With PBEsol Born charges, we obtain for the cell's unreacted O-H bonds (4, held in place) around the step O-H* + SiMe2(NMe2)2 → O-SiMe(NMe2)2* + CH4 on OH-terminated α-cristobalite SiO₂(101) with 4.9 single Si-OH groups per nm² (simulation cell of 1.6 nm²) (remark: not checked against measurements; the product may have lower forms; rough, from few k-points) a summed IR stretch intensity (after the step, E ⊥ surface) of 18 km/mol.